BKS (force field) gives moganite (SiO2) (space group C2/c) (+3% uniaxial strain along [100]) (remark: doubtful) a strain energy Es of 3.981 meV/atom and a longitudinal stress in uniaxial tension (+) or compression (−) of 3.584 GPa.
r2SCAN+D4 gives monoclinic C22H14N2O2S (space group C2/c) (+1.6% equibiaxial strain in (100), other strain components zero) a strain energy Es of 0.313 meV/atom and a mean biaxial stress (tension positive) of 0.302 GPa.
GGA-PBEsol predicts that ilmenite-type ZnTiO3 (+2% (0001) biaxial strain) has a strain energy Es of 9.762 meV/atom and a mean biaxial stress (tension positive) of 7.785 GPa.
GFN1-xTB (tight binding) predicts that TiO2(B) (applied [001]–[010] shear of +6.75%) has a strain energy Es of 10.62 meV/atom and a tangential stress of 4.777 GPa.